When layered h-ZnO (constrained flat) with 25% Mg on the cation sublattice and the dopants restricted to every other c-plane (stress-free, Zn36Mg12O48 cell) is calculated with HSE06 on r²SCAN+rVV10 geometries (remark: this method missed its lab check), the calculated electronic band gap (counting any defect levels) is 2.90 eV. When monoclinic (P21/c) ZrO2 with Be on 9.38% of the cation sites and compensating vacancies on 4.69% of the O sites (stress-free, one quasi-random Zr29Be3O61 cell) is calculated with HSE06 on r²SCAN+rVV10 geometries (remark: not checked against measurements), the calculated electronic band gap (counting any defect levels) is 5.03 eV. We ran LDA on tetragonal (P42/nmc) Hf0.5Zr0.5O2 with Ge on 6.25% of the cation sites (clamped to the polar phase's (001) plane at 0% biaxial strain, in its own lowest orientation, one quasi-random Hf15Zr15Ge2O64 cell) (remark: not checked against measurements; the tetragonal cell is distorted, and is tetragonal only on average) and found that its calculated electronic band gap (counting any defect levels) is 4.29 eV. When wurtzite Al0.75Sc0.25N with Si on 12.5% of the cation sites and compensating vacancies on 4.17% of the cation sites (stress-free, one quasi-random Al28Sc12Si6N48 cell, lowest unconstrained path found for polarization reversal in 48 formula units) is calculated with HSE06 on r²SCAN+rVV10 geometries, the calculated electronic band gap (at the transition state) is 3.82 eV.